DFT results

According to r2SCAN meta-GGA, Fe₃Si₂Y (space group P6₃/mmc, No. 194) has an energy of formation of -0.49 eV/atom.
At the r2SCAN meta-GGA level, AsGeLaRu₂ (space group I4mm, No. 107) shows a field gradient Vzz (La) of -11.4 ×10²¹ V/m², a field gradient's asymmetry (La) of 0.00, a quadrupole coupling size (La) of 56.6 MHz, a highest NQR line (La) of 12.1 MHz, a field gradient Vzz (Ru) of 1.20 ×10²¹ V/m² and a field gradient's asymmetry (Ru) of 0.83.
At the r2SCAN meta-GGA level, ordered TlSr₀.₅Ca₀.₅F₃ (space group P2₁/c, No. 14) shows a field gradient Vzz (Ca) of -0.79 ×10²¹ V/m², a field gradient's asymmetry (Ca) of 0.90, a quadrupole coupling size (Ca) of 0.778 MHz and a highest NQR line (Ca) of 0.152 MHz.
According to r2SCAN meta-GGA, PSb₂Sc₅ (space group Pnma, No. 62) has a states at the Fermi level of 0.66 per eV per atom.
According to r2SCAN meta-GGA, CoGeMn₂ (space group Imm2, No. 44) has a bulk modulus of 114 GPa.
At the r2SCAN meta-GGA level, CdF₉Mg₂Tl₃ (space group P-3m1, No. 164) shows a nearest neighbours (Mg–F) of 2.00 Å, a nearest neighbours (Cd–F) of 2.23 Å and a nearest neighbours (Tl–F) of 2.92 Å.
At the r2SCAN meta-GGA level, AuO₃Sc (space group Cmmm, No. 65) shows an energy of formation of -1.96 eV/atom.
According to r2SCAN meta-GGA, CrSnV₆ (space group Pm-3, No. 200) has a magnetisation of 0.009 T and a spin polarisation at Fermi level of -38 %.